Computed values

Formula & Symmetry & System & Method & Remark & Result \\
\hline
alpha-Al$_2$O$_3$ & - & complex of a vacant oxygen site and a gallium substitutional on aluminum, charge state -1, total spin 1/2, approximate point group C1 & DD-PBE0 on HSE06 geometries & - & total spin population on the Al atoms 0.40 electrons; total spin population on the Ga atoms 0.30 electrons; total spin population on the O atoms 0.31 electrons \\
AlN & - & complex of a vacant aluminum site and a sulfur substitutional on nitrogen, net charge +1, electron spin 3/2, roughly Cs local symmetry & DD-PBE0 on HSE06 geometries & the ground state is unsure & total spin population on the Al atoms 0.06 electrons; total spin population on the N atoms 2.78 electrons; total spin population on the S atoms 0.15 electrons \\
rutile SnO$_2$ & P4$_2$/mnm & complex of an indium substitutional on tin and an aluminum substitutional on tin, net charge -1, electron spin 1/2, roughly Cs local symmetry & DD-PBE0 on HSE06 geometries & - & total spin population on the Al atoms -0.01 electrons; total spin population on the In atoms 0.00 electrons; total spin population on the O atoms 1.02 electrons; total spin population on the Sn atoms -0.01 electrons \\
bixbyite In$_2$O$_3$ & - & complex of a molybdenum substitutional on indium and an aluminum substitutional on indium, charge +1, spin 1, on the In site with 6 O at a mean 2.18 Å and the In site with 6 O at a mean 2.19 Å, about C1 symmetry & DD-PBE0 on HSE06 geometries & - & total spin population on the Al atoms 0.01 electrons; total spin population on the In atoms 0.06 electrons; total spin population on the Mo atoms 1.63 electrons; total spin population on the O atoms 0.31 electrons \\
baddeleyite (ZrO$_2$) & - & complex of a lanthanum substitutional on zirconium and an aluminum substitutional on zirconium, charge state -1, total spin 1/2, approximate point group C1 & hybrid DFT (HSE06) & this charge is never the stable one & total spin population on the Al atoms 0.00 electrons; total spin population on the La atoms 0.01 electrons; total spin population on the O atoms 1.02 electrons; total spin population on the Zr atoms -0.03 electrons \\